{"compound": "Co2AgCu2", "space_group": "P3m1", "method": "optB88-vdW", "average DOS within approximately ±0.4 eV of the Fermi level [states/eV per atom]": 0.742, "spin polarization around the Fermi energy [%]": -48.98, "largest local spin magnetic moment μ_spin [μ_B]": 1.580}
{"compound": "tetragonal FeIr₇ intermetallic", "space_group": "I4/mmm", "system": "platinum dopant on an iron site, 1 in every 4 substituted", "method": "r2SCAN meta-GGA", "average DOS within approximately ±0.4 eV of the Fermi level [states/eV per atom]": 0.844, "spin polarization around the Fermi energy [%]": 1.64, "largest local spin magnetic moment μ_spin [μ_B]": 3.317}
{"compound": "trigonal Rh₅Co₈Ni₃ intermetallic", "space_group": "P3m1", "system": "iron dopant on a cobalt site (site 4 of 8), Fe doping level: 12.5%", "method": "DFT (PBEsol)", "average DOS within approximately ±0.4 eV of the Fermi level [states/eV per atom]": 1.212, "spin polarization around the Fermi energy [%]": -21.03, "total spin magnetic moment of the cell [μ_B]": 17.42, "largest local spin magnetic moment μ_spin [μ_B]": 2.476}
{"compound": "orthorhombic Zr₂ZnN (zirconium zinc nitride)", "space_group": "Cmcm", "method": "optPBE-vdW", "average DOS within approximately ±0.4 eV of the Fermi level [states/eV per atom]": 0.481}
{"compound": "hexagonal Hf₄C₂SbAs", "space_group": "P6̄m2", "system": "niobium dopant on a hafnium site (site 1 of 2), 1 in every 16 substituted", "method": "rev-vdW-DF2", "average DOS within approximately ±0.4 eV of the Fermi level [states/eV per atom]": 0.419}
{"compound": "In2Sb2Te5S", "space_group": "Cm", "method": "HSE06+D3(BJ)", "average DOS within approximately ±0.4 eV of the Fermi level [states/eV per atom]": 0.097, "enthalpy of mixing ΔH_mix from the P3m1 end members InSbS₃ and InSbTe₃ [meV atom⁻¹]": 6.773}
{"compound": "tetragonal Ba₂Bi intermetallic", "space_group": "I4/mmm", "system": "arsenic dopant on a bismuth site, 1 in every 10 substituted", "method": "r2SCAN+SOC", "average DOS within approximately ±0.4 eV of the Fermi level [states/eV per atom]": 0.519}
{"compound": "tetragonal HgFeC₄N₄S₄", "space_group": "I4̄", "system": "selenium dopant on a sulfur site, 1 in every 8 substituted", "method": "DFT (PBEsol)", "average DOS within approximately ±0.4 eV of the Fermi level [states/eV per atom]": 0.197, "spin polarization around the Fermi energy [%]": -99.99, "total spin magnetic moment of the cell [μ_B]": 8, "largest local spin magnetic moment μ_spin [μ_B]": 3.121}
{"compound": "orthorhombic Co₃Ni₃In₂ intermetallic", "space_group": "Amm2", "method": "optPBE-vdW", "average DOS within approximately ±0.4 eV of the Fermi level [states/eV per atom]": 1.298, "spin polarization around the Fermi energy [%]": -58.98, "largest local spin magnetic moment μ_spin [μ_B]": 1.381}
{"compound": "TiCu2Al", "space_group": "P63/mmc", "method": "WC", "average DOS within approximately ±0.4 eV of the Fermi level [states/eV per atom]": 0.466}
{"compound": "skutterudite RhP₃", "method": "r2SCAN+SOC", "average DOS within approximately ±0.4 eV of the Fermi level [states/eV per atom]": 0.121}
{"compound": "monoclinic Sn₅Ge₂Si₅", "space_group": "Pm", "system": "bismuth dopant on a tin site (next to 1 Ge and 3 Sn), 1 in every 10 substituted", "method": "r2SCAN+SOC", "average DOS within approximately ±0.4 eV of the Fermi level [states/eV per atom]": 0.185}